Computed values

| crystal | symmetry | case | theory | result |
|---|---|---|---|---|
| ordered In$_{2.5}$Ga$_{0.5}$S$_4$ | I$\bar{4}$, tetragonal | 4 GPa | HSE06 | average DOS within approximately ±0.4 eV of the Fermi level 0.190 states/eV per atom |
| TaW$_2$Cr | Imm2, orthorhombic | - | MACE-MPA-0 (machine-learned potential) | volume per atom 15.5 A^3/atom |